amorphous Si3N4 with surface densities of 4.3 NH2 and 4.3 NH per nm², tetrakis(dimethylamido)hafnium adsorbed on a full inhibitor layer of trichloro(propyl)silane (bound by Si(nPr)Cl3 + H* → SiC3H7Cl2* + HCl; 2.6 per nm²), lateral cell area: 1.16 nm²; transition-state theory on rev-vdW-DF2//r2SCAN+rVV10 (remark: not checked against measurements; one patch of a glass that a learned potential made; the slab has a lower form; with estimated vibrations); common logarithm of k_des in s⁻¹ for the molecularly adsorbed species leaving intact at 150 °C: 12.2
amorphous SiO2 with 4.1 OH per nm², H2 adsorbed on a full inhibitor layer of (diethylamino)trimethylsilane (bound by SiMe3(NEt2) + H* → SiC3H9* + C4H11N; 2.8 per nm²), 1.45 nm² cell; transition-state theory on rev-vdW-DF2//r2SCAN+rVV10 (remark: r2SCAN+rVV10 missed its lab check on layers' densities and losses; one patch of a glass that a learned potential made; the slab has a lower form); common logarithm of k_des in s⁻¹ for the molecularly adsorbed species leaving intact at 150 °C: 11.7; common logarithm of k_des in s⁻¹ for the molecularly adsorbed species leaving intact at 250 °C: 11.6; common logarithm of k_des in s⁻¹ for the molecularly adsorbed species leaving intact at 350 °C: 11.6; common logarithm of k_des in s⁻¹ for the molecularly adsorbed species leaving intact at 450 °C: 11.5
clean Mo(110) surface, tetrakis(dimethylamido)hafnium adsorbed on a full inhibitor layer of ethanol (bound by EtOH → C2H5O* + ½ H2; 5.9 per nm²), less one molecule per cell,, lateral cell area: 1.54 nm²; transition-state theory on optB88-vdW//r2SCAN+rVV10 (remark: not checked against measurements; the reference layer relaxed to a lower form; with estimated vibrations); common logarithm of k_des in s⁻¹ for the molecularly adsorbed species leaving intact at 150 °C: 10.4; common logarithm of k_des in s⁻¹ for the molecularly adsorbed species leaving intact at 250 °C: 12.0
clean W(110) surface, tricarbonyl(cycloheptatriene)molybdenum adsorbed on a full inhibitor layer of 3-hexyne (bound by hexyne → C6H9* + ½ H2; 3.4 per nm²), less one molecule per cell,, lateral cell area: 1.48 nm²; transition-state theory on rev-vdW-DF2//r2SCAN+rVV10 (remark: not checked against measurements; it binds more strongly between the inhibitors; with estimated vibrations); common logarithm of k_des in s⁻¹ for the molecularly adsorbed species leaving intact at 150 °C: 12.7
amorphous HfO2 surface bearing 6.7 OH groups per nm², tetrakis(ethylmethylamido)hafnium adsorbed on a full inhibitor layer of acetylacetone (enol) (bound by Hacac + OH* → C5H7O2* + H2O; 3.3 per nm²), lateral cell area: 1.19 nm²; transition-state theory on ωB97M-V//r2SCAN+rVV10 (remark: not checked against measurements; crowded by its periodic images; one patch of a glass that a learned potential made; with estimated vibrations); common logarithm of k_des in s⁻¹ for the molecularly adsorbed species leaving intact at 150 °C: 11.4
Cu2O(100) slab with 5.6 bridge-bonded OH per nm² (native Cu oxide model), bis(ethylcyclopentadienyl)ruthenium adsorbed on a full inhibitor layer of acetic acid (bound by AcOH + OH* → C2H3O2* + H2O; 5.6 per nm²), lateral cell area: 1.43 nm²; transition-state theory on optB88-vdW//r2SCAN+rVV10 (remark: not checked against measurements; with estimated vibrations); common logarithm of k_des in s⁻¹ for the molecularly adsorbed species leaving intact at 150 °C: 10.0; common logarithm of k_des in s⁻¹ for the molecularly adsorbed species leaving intact at 250 °C: 11.6; common logarithm of k_des in s⁻¹ for the molecularly adsorbed species leaving intact at 350 °C: 12.6
bare Ru(0001), bis(ethylcyclopentadienyl)ruthenium adsorbed on a full inhibitor layer of 1,3-dimethylimidazol-2-ylidene (bound by IMe → C5H7N2* + ½ H2; 3.8 per nm²), 1.57 nm² cell; transition-state theory on rev-vdW-DF2//r2SCAN+rVV10 (remark: not checked against measurements; with estimated vibrations); common logarithm of k_des in s⁻¹ for the molecularly adsorbed species leaving intact at 150 °C: 12.5
TiN(100) (clean surface), bis(tert-butylimido)bis(dimethylamido)molybdenum adsorbed on a full inhibitor layer of pyridine (bound by pyridine → C5H4N* + ½ H2; 4.5 per nm²), less one molecule per cell,, lateral cell area: 1.78 nm²; transition-state theory on optB88-vdW//r2SCAN+rVV10 (remark: not checked against measurements; with estimated vibrations); common logarithm of k_des in s⁻¹ for the molecularly adsorbed species leaving intact at 150 °C: 9.5; common logarithm of k_des in s⁻¹ for the molecularly adsorbed species leaving intact at 250 °C: 11.4; common logarithm of k_des in s⁻¹ for the molecularly adsorbed species leaving intact at 350 °C: 12.8
amorphous Al2O3 surface bearing 7.2 OH groups per nm², H2 adsorbed on a full inhibitor layer of HCOOH (bound by HCOOH + OH* → CHO2* + H2O; 4.5 per nm²), lateral cell area: 1.11 nm²; transition-state theory on ωB97M-V//r2SCAN+rVV10 (remark: r2SCAN+rVV10 missed its lab check on layers' densities and losses; one patch of a glass that a learned potential made; the slab has a lower form); common logarithm of k_des in s⁻¹ for the molecularly adsorbed species leaving intact at 150 °C: 12.8; common logarithm of k_des in s⁻¹ for the molecularly adsorbed species leaving intact at 250 °C: 12.8; common logarithm of k_des in s⁻¹ for the molecularly adsorbed species leaving intact at 350 °C: 12.8; common logarithm of k_des in s⁻¹ for the molecularly adsorbed species leaving intact at 450 °C: 12.8
Si(100)(2×1) saturated with one OH/H pair per dimer (all OH on one side of the row), MoO2Cl2 adsorbed on a full inhibitor layer of (dimethylamino)trimethylsilane (bound by SiMe3(NMe2) + H* → SiC3H9* + C2H7N; 3.4 per nm²), less one molecule per cell,, lateral cell area: 1.18 nm²; transition-state theory on rev-vdW-DF2//r2SCAN+rVV10 (remark: not checked against measurements; with estimated vibrations); common logarithm of k_des in s⁻¹ for the molecularly adsorbed species leaving intact at 250 °C: 11.9
amorphous TiO2 surface bearing 4.1 OH groups per nm², tetrakis(dimethylamido)hafnium adsorbed on a full inhibitor layer of (dimethylamino)trimethylsilane (bound by SiMe3(NMe2) + H* → SiC3H9* + C2H7N; 3.4 per nm²), lateral cell area: 1.46 nm²; transition-state theory on HSE06-D3(BJ)//r2SCAN+rVV10 (remark: not checked against measurements; one patch of a glass that a learned potential made; with estimated vibrations); common logarithm of k_des in s⁻¹ for the molecularly adsorbed species leaving intact at 150 °C: 11.9
hydroxylated m-ZrO2(-111) with 4.5 × 10¹⁴ bridging OH/cm², MoCl5 adsorbed on a full inhibitor layer of bis(dimethylamino)dimethylsilane (bound by SiMe2(NMe2)2 + H* → SiC4H12N* + C2H7N; 2.3 per nm²), lateral cell area: 1.33 nm²; transition-state theory on HSE06-D3(BJ)//r2SCAN+rVV10 (remark: not checked against measurements; the reference layer relaxed to a lower form; with estimated vibrations); common logarithm of k_des in s⁻¹ for the molecularly adsorbed species leaving intact at 250 °C: 12.9